the reactant complex of the gas-phase ligand exchange CuI + Al(N(CH3)2)3 → Cu(N(CH3)2) + Al(N(CH3)2)2I (singlet state) was studied in ωB97X-D3(BJ), where its Al-I internuclear distance for the bond formed in going from reactants to products equals 4.39 Å and its Mayer bond order for the aluminum–iodine bond established in the course of the reaction equals 0.03. Within r²SCAN+rVV10, the point defect W_Al in cubic ordered AlSb0.75As0.25 (space group P-43m) (ordered alloy) is found to have a r_min(W–As), charge state q = +1 of 2.50 Å, an off-center distance of the W dopant, charge state +1 of 0.08 Å, a r_min(W–As), charge state q = 0 of 2.51 Å and an off-center distance of the W dopant, charge state 0 of 0.28 Å. Within PBEsol on HSE06 geometries, a nearest-neighbor Ca_Zr–Ti_Zr pair in baddeleyite (ZrO2) (-1 charge state, S = 1/2, symmetry close to C1) (remark: this charge is never the stable one) is found to have a net unpaired spin on all calcium atoms combined of 0.01 electrons, a net unpaired spin on all oxygen atoms combined of 1.02 electrons, a net unpaired spin on all titanium atoms combined of -0.01 electrons and a net unpaired spin on all zirconium atoms combined of -0.01 electrons. Within ωB97M-V/SMD//B3LYP-D4, the intermediate in the aqueous oxidation of the Ga-P bond of Ga(OH)2(H2O)-PH2 (a cluster model of GaP) by Cl2 (3 further explicit waters, etchant at 1 mol/L, multistep oxidation; at this point: with the bond whole and no new group other than water on the metal after the oxidant has split) is found to have a Ga-P Wiberg bond order (bond to the leaving group) of 0.38, a central Ga atomic charge (IAO) of 1.20 e and a q_IAO(leaving P) of 0.45 e. F on O's site in Si2N2O (space group Cmc21) (net spin 0 μB at charge +1 and 1 μB at charge 0) was studied in r²SCAN (remark: one charge is never the lowest (negative U); one vibration describes it poorly; such barriers missed their lab check, and real ones can be far lower), where its classical barrier to hole trapping by the defect in charge state 0, from configuration-coordinate curves equals 0.45 eV. N2H4(ads) → NH2NH(ads) + H(ads) on chd-precovered (1.2 nm⁻²) Ru(10-15) (1.69 nm² cell, chd: 1,3-cyclohexadiene) was studied in rev-vdW-DF2, where its N–H distance in the transition state, breaking bond equals 1.52 Å, its absolute value of the transition-state imaginary frequency, frozen slab equals 1218 cm⁻¹, its net QTAIM charge on the adsorbate in the transition state equals -0.21 e and its zero-point energy correction to the forward activation energy equals -0.25 eV. Be-doped antipolar orthorhombic Pbca ZrO2 with 3.12% Be on the cation sites and 1.56% charge-compensating O vacancies on the O sites (epitaxially strained to the (001) plane of the polar phase at 0% biaxial strain, in its own lowest-energy orientation, single Zr31BeO63 SQS) was studied in LDA (remark: not checked against measurements), where its energy relative to the polar o-phase (Pca2_1) film equals -13.2 meV per formula unit. A C atom (in C9H9O3Ru; bonded to O and Ru, and to Pt of the surface; C-O 1.17 Å, C-Ru 2.18 Å, C-surface Pt 2.02 Å) of the adsorbed product of the step Ru(dmbd)(CO)3 → C9H9O3Ru* + H* (Ru(dmbd)(CO)3 dissociates at a C-H bond of one of the diene's methyls; dmbd = 2,3-dimethylbutadiene) on Pt(111), with a quarter layer of O in fcc hollows (2×2) (coverage 0.94 per nm²) was studied in PBEsol ΔSCF on r²SCAN+rVV10 geometries (remark: not checked against measurements; the program warned about the relaxation's electronic state; the product may have lower forms), where its chemical shift ΔEb of the C 1s photoelectron line, aligned to vacuum by adding the pre-adsorption work function and referred to C attached to O and Ru in gas-phase Ru(dmbd)(CO)3 equals -1.51 eV. Within DD-PBE0 on HSE06 geometries, a nearest-neighbor Te_Si–Te_Si pair in diamond cubic Si (charge +1, spin 1/2, about C3v symmetry, nucleus: Te with 3 Si at 2.57 Å, part of the defect, 4.18 Å from the atom with the most spin) (remark: probably depends on the cell's size; the isotropic part lacks core polarization) is found to have a ¹²⁵Te isotropic hyperfine parameter a of -216 MHz and an anisotropic ¹²⁵Te hyperfine constant b (A∥ = a + 2b) of -8.46 MHz. the oxygen vacancy with added fluorine near the interface between Si4O5N2 and (001) silicon (distance from interface 2 into the Si: 0.6 Å) was studied in HISS (remark: one site in one model; shallow levels aren't counted), where its preferred charge state for a Fermi level at the Si valence-band edge equals 1 e and its q at EF = E_CBM of Si equals -1 e. Within HSE06, Ti on Hf's site next to a vacancy of O in HfSiO4 (space group I41/amd) (charge +1, spin 1/2, about Cs symmetry, nucleus: O with 1 Si at 1.62 Å, 1 Hf at 2.09 Å and 1 Ti at 2.16 Å, 2.16 Å from the atom with the most spin, mean of 2 alike) is found to have an isotropic ¹⁷O hyperfine constant A_iso of 1.38 MHz, a ¹⁷O dipolar hyperfine coupling T (A∥ = a_iso + 2T) of -1.61 MHz and a Voronoi atomic spin population ρ of 0.008 electrons. Within PBEsol on r²SCAN+rVV10 geometries, a shorted capacitor of polar (Pca21) HfO2 (111) between Ru(0001) electrodes (6 cation planes thick, hcp Ru strained to fit the film, abrupt single-domain model, polarization counted from cubic fluorite, with 1/2 N added for each outermost cation at its top interface, at the bottom electrode) (remark: the same calculation in r2SCAN+rVV10 missed its lab check; includes any change in the interface's bonding) is found to have a ΔΦB for electrons (P away from electrode − P toward electrode) of -0.13 eV.